When HCHO* → CH$_2$* + O* on the Si-terminated (10$\bar{1}$1) surface of hexagonal MoSi$_2$ is calculated with rev-vdW-DF2 (remark: this method missed its lab check), the forward barrier E$_a$,fwd, referenced to the adsorbed reactant is 0.98 eV and the transition-state level on the energy profile, with the gas-phase reactant as zero is -0.93 eV.